Simulation summary

We ran AM05 on NbO3Pb [Pm-3m] and found that its electronic DOS in a window of about ±0.2 eV centered on the Fermi energy is 0.399 states/eV per atom. When Ge2HfO8Si [Pm] ((001)-plane biaxial strain: -0.8%) is calculated with LDA, the theoretical smallest direct gap is 1.803 eV.